Formula  Space group  System  Theory  Remark  Bulk modulus K [GPa]
Nb₂CSb MAX phase  -  -  PET-OMat-S (machine-learned potential)  -  169
LuNi₂ Laves phase  -  lattice fixed to that of PuNi₂  PBEsol  -  141
GdLu₅N₆  C2/m  -  PBEsol  -  179
U₂CoPtGa  Pmc2₁  -  PET-OMat-S (machine-learned potential)  -  132
TiTaMoCo  F-43m  -  EAM (force field)  -  162
AgMnTe2  R3m  -  SevenNet-l3i5 (machine-learned potential)  not the ground state  48
HfTiNbPb  P4mm  -  HSE06  -  125
SrPbGe₂O₆  Fm-3m  -  r2SCAN  -  193
In₃GaP₂Sb₂  Cm  -  PET-MAD-S 1.6+D3(BJ) (machine-learned potential)  -  55
Hf2CSe  P63/mmc  -  PET-MAD-S 1.6 (machine-learned potential)  -  154
Na₃Zn  Fm-3m  -  PET-OMAD-S (machine-learned potential)  -  13
Zn₂PtO₄  Cmmm  -  MACE-MPA-0 (machine-learned potential)  -  114
Pb₂Sn₃O₈  C2/m  lattice fixed to that of Ca₂Sn₃O₈  PBEsol  -  158
Hf5Ir  C2/m  -  PBEsol  -  127
Ca₃GdNP₂  Immm  -  MACE-MPA-0 (machine-learned potential)  -  66
Sr₂Co₃Sb₄  P-4m2  -  PBEsol  -  73
ZrNb₃Pt₈  Immm  -  PBEsol  -  247
Sc₄Ru₃Pd  I4₁/amd  -  PET-MAD-S 1.6 (machine-learned potential)  -  123
Tl₂SnBr₆  Fm-3m  -  PBEsol  -  22
PdAuCu2In8  I4/mmm  -  HSE06  -  68
Nb2IrGa3  R-3m  -  PET-OMat-S (machine-learned potential)  -  162
Cr3Mo3Sn2  R-3  -  SevenNet-l3i5 (machine-learned potential)  -  198
CeCo₂Al₃  P6/mmm  -  r2SCAN  doubtful  105
BaMgCu₅P₂  P4/mmm  -  MACE-MPA-0 (machine-learned potential)  -  68
TiNi₂Al₅  I4/mmm  -  PET-OMat-S (machine-learned potential)  -  124
FeNi₅  P-62m  -  PBEsol  -  226
Pt5Ag  Cmmm  -  EAM (force field)  -  265
La₂Co₄GeSb₃  P-4m2  -  PBEsol  -  122
TiTaNiAl5  P4/mmm  -  HSE06  doubtful  120
YCuAl₄Ge₂  R-3m  -  PBEsol  -  88
MnFeIr₂Co₂In₂  I222  -  SevenNet-0 (machine-learned potential)  -  181
V4Mo3Ru  P4/mmm  -  PET-OMat-S (machine-learned potential)  -  224